Formula, Space group, Case, Functional, Result
BaSnO2Te, P4/mmm, -, MACE-MPA-0 (machine-learned potential), isotropic shear modulus μ (Hill approximation) 22.81 GPa; VRH-averaged elastic modulus E 60.77 GPa; second-order elastic constant C11 123.6 GPa; second-order elastic constant C12 82.15 GPa; second-order elastic constant C13 24.46 GPa; second-order elastic constant C33 76.04 GPa
defect chalcopyrite ZnGa2Se4, I-4, +2% biaxial strain in the (001) plane, PBE, static k value 11.2
Cd2Zn2S3Se, P3m1, -3% isotropic strain within the (0001) plane, PBE0@PBE, calculated smallest direct gap 2.815 eV
GaSbTe3, -, 2D sheet, HSE06@PBE, calculated smallest direct gap 0.789 eV